Simulation summary

r2SCAN molecular dynamics predicts that the recoil ejection of Cl from the surface of Cu(100), with half a layer of Cl in fourfold hollows (c(2×2)) (kick along the outward normal to the Cl atom, which has 4 Cl-Cu bonds to the surface and is outermost, 1.01 nm² cell at 0 K) (remark: not checked against measurements) has an outward kinetic energy left to the Cl once it has escaped (estimated after a recoil of 5.098 eV) of 1.54 eV. r2SCAN molecular dynamics gives the recoil ejection of Cl from the surface of initially clean Si(100)-p(2×2) (asymmetric dimers) with 5.1 Cl/nm² added (kick along the outward normal to the Cl atom, which has 1 Cl-Si bond to the surface and is outermost, 1.18 nm² cell at 0 K) (remark: not checked against measurements) an outward kinetic energy left to the Cl once it has escaped (estimated after a recoil of 5.105 eV) of 0.01 eV and an outward kinetic energy left to the Cl once it has escaped (estimated after a recoil of 5.997 eV) of 1.27 eV.